Computed values

Sr3Ga2As4 (C2/c) by r²SCANh => ε_inf 8.66, lowest Γ-point optical vibrational wavenumber 54 1/cm, maximum phonon frequency ω_max at Γ (with NAC) 257 1/cm
WZrO4 (No. 13) by HSE06, on the structure from r²SCAN+U => ε_inf 5.50
chalcopyrite CdSnP2 (I-42d) by r²SCANh => ε_inf 9.76, lowest Γ-point optical vibrational wavenumber 61 1/cm, maximum phonon frequency ω_max at Γ (with NAC) 364 1/cm; vs measured: electronic permittivity = 10 (chalcopyrite)
yavapaiite-type BaGeP2O8 by r²SCAN0 => ε_inf 2.65, lowest Γ-point optical vibrational wavenumber 80 1/cm, maximum phonon frequency ω_max at Γ (with NAC) 1271 1/cm